Computed values

SiH4 [No. 217] (at 1 gigapascals) was studied in LDA, where its electron effective mass m* equals 0.73 mₑ.
Within rVV10, CBr4 [No. 121] (at 1 gigapascals) is found to have an electron effective mass m* of 0.99 mₑ.
BAlN2 [No. 29] (+3% (001) biaxial strain, out-of-plane dimension fixed) was studied in r2SCAN, where its electron effective mass m* equals 0.66 mₑ.
Li2HgSnS2Te2 [No. 42] was studied in PBEsol (remark: doubtful: it relaxed to a cell whose proportions differ from the given one's by over 8%), where its electron effective mass m* equals 0.21 mₑ.